α-Al2O3 in R-3c, Y on Al's site next to interstitial H, charge 0, spin 1/2, about C1 symmetry, nucleus: O with 3 Al at 1.83 to 1.96 Å, 1 H at 2.00 Å and 1 Y at 2.07 Å, 2.0 Å from the atom with the most spin by DFT-HSE06 (remark: this charge is never the stable one) → net p spin on the atom (in its PAW sphere) 0.037 electrons
monoclinic HfO2 in P21/c, Si on Hf's site next to Y on Hf's site, charge 0, spin 1/2, about C1 symmetry, nucleus: O with 3 Hf at 2.05 to 2.13 Å, 2.72 Å from the atom with the most spin by DFT-HSE06 (remark: a lower, rearranged state exists) → net p spin on the atom (in its PAW sphere) 0.013 electrons
HfZrO4 in Pc, Ta on Hf's site, polar orthorhombic phase, Hf and Zr in alternate (001) planes, charge -1, spin 1, about C1 symmetry, nucleus: O with 2 Zr at 2.03 to 2.17 Å and 1 Hf at 2.10 Å, 3.57 Å from the atom with the most spin by DFT-HSE06 → net p spin on the atom (in its PAW sphere) 0.008 electrons
wurtzite AlN in P63mc, B on Al's site next to Li on Al's site, charge -1, spin 1/2, about C1 symmetry, nucleus: N with 1 B at 1.60 Å and 2 Al at 1.95 to 1.96 Å, with the most spin by DFT-HSE06 → net p spin on the atom (in its PAW sphere) 0.514 electrons
monoclinic ZrO2 in P21/c, F on O's site next to Si on Zr's site, charge 0, spin 1/2, on the O site with 4 Zr at a mean 2.21 Å, about C1 symmetry, nucleus: O with 1 Si at 1.68 Å and 2 Zr at 2.15 Å, 1.68 Å from the atom with the most spin by DFT-HSE06 (remark: this charge is never the stable one) → net p spin on the atom (in its PAW sphere) 0.034 electrons
α-quartz silicon(IV) oxide in #154, Zr_Si–Ge_Si center, charge -1, spin 1/2, about C1 symmetry, nucleus: O with 1 Ge at 1.80 Å and 1 Zr at 1.92 Å, 1.8 Å from the atom with the most spin by DFT-HSE06 (remark: a lower, rearranged state exists) → net p spin on the atom (in its PAW sphere) 0.017 electrons
C-type yttrium sesquioxide, Co_Y, charge +2, spin 3, on the Y site with 6 O at a mean 2.28 Å, about C1 symmetry, nucleus: O with 3 Y at 2.25 to 2.35 Å, 2.85 Å from the atom with the most spin by DFT-HSE06 (remark: a lower, rearranged state exists) → net p spin on the atom (in its PAW sphere) 0.657 electrons
rutile (titanium(IV) oxide), Ru_Ti, charge +2, spin 1, about C2 symmetry, nucleus: O with 1 Ru at 1.93 Å and 2 Ti at 1.98 to 2.03 Å, 1.93 Å from the atom with the most spin, mean of 2 alike by DFT-HSE06 → net p spin on the atom (in its PAW sphere) 0.117 electrons
β-trisilicon tetranitride, Ti_Si–B_Si center, charge 0, spin 1/2, about Cs symmetry, nucleus: N with 1 B at 1.63 Å, 1 Si at 1.78 Å and 1 Ti at 1.96 Å, with the most spin by DFT-HSE06 → net p spin on the atom (in its PAW sphere) 0.480 electrons
beta-gallium sesquioxide, Hg_Ga, charge 0, spin 1/2, on the Ga site with 6 O at a mean 2.00 Å, about C1 symmetry, nucleus: O with 2 Ga at 1.84 to 1.95 Å and 1 Hg at 2.14 Å, 2.14 Å from the atom with the most spin by DFT-HSE06 → net p spin on the atom (in its PAW sphere) 0.205 electrons
sinoite (disilicon dinitride oxide), O_N–F_O center, charge +1, spin 1/2, about C1 symmetry, nucleus: O with 3 Si at 1.72 to 1.86 Å, part of the defect, 1.86 Å from the atom with the most spin by DFT-HSE06 (remark: this charge is never the stable one) → net p spin on the atom (in its PAW sphere) 0.060 electrons
hexagonal germanium(IV) oxide, Si_Ge–Hf_Ge center, charge +1, spin 1/2, about C1 symmetry, nucleus: O with 1 Si at 1.69 Å and 1 Hf at 2.10 Å, with the most spin by DFT-HSE06 (remark: HSE06, which gave the structure, may spread the hole too far) → net p spin on the atom (in its PAW sphere) 0.612 electrons
magnesium monoxide, Fe_Mg, charge 0, spin 2, about C2h symmetry, nucleus: O with 5 Mg at 2.06 to 2.10 Å and 1 Fe at 2.15 Å, 2.15 Å from the atom with the most spin, mean of 4 alike by DFT-HSE06 → net p spin on the atom (in its PAW sphere) 0.034 electrons
wurtzite GaN in P63mc, Mn on Ga's site next to interstitial H, charge 0, spin 5/2, about C3v symmetry, nucleus: N with 1 H at 1.01 Å and 3 Ga at 1.95 Å, 2.92 Å from the atom with the most spin by DFT-HSE06 → net p spin on the atom (in its PAW sphere) 0.037 electrons
zircon-type hafnium(IV) silicate, Co_Hf, charge -1, spin 2, about C2v symmetry, nucleus: O with 1 Si at 1.62 Å, 1 Hf at 2.10 Å and 1 Co at 2.12 Å, 2.12 Å from the atom with the most spin, mean of 2 alike by DFT-HSE06 → net p spin on the atom (in its PAW sphere) 0.107 electrons
4H-SiC in P63mc, Be on Si's site, 4H polytype, charge 0, spin 1, on the hexagonal site of Si, about Cs symmetry, nucleus: Be with 3 C at 1.77 to 2.06 Å, part of the defect, 2.06 Å from the atom with the most spin by DFT-HSE06 → net p spin on the atom (in its PAW sphere) 0.069 electrons
hexagonal boron nitride, Be_B–Be_B center, at the measured lattice, charge -1, spin 1/2, about C2 symmetry, nucleus: N with 1 B at 1.41 Å and 2 Be at 1.58 Å, with the most spin by DFT-HSE06 → net p spin on the atom (in its PAW sphere) 0.476 electrons
hexagonal lanthanum sesquioxide in #164, Sn_La, charge -2, spin 1/2, about C1 symmetry, nucleus: O with 5 La at 2.39 to 2.88 Å, 3.38 Å from the atom with the most spin by DFT-HSE06 (remark: this charge is never the stable one) → net p spin on the atom (in its PAW sphere) 0.012 electrons
zinc monoxide, Pd_Zn, charge -1, spin 1/2, about Cs symmetry, nucleus: O with 3 Zn at 1.90 to 1.95 Å and 1 Pd at 2.11 Å, 2.11 Å from the atom with the most spin, mean of 2 alike by DFT-HSE06 → net p spin on the atom (in its PAW sphere) 0.035 electrons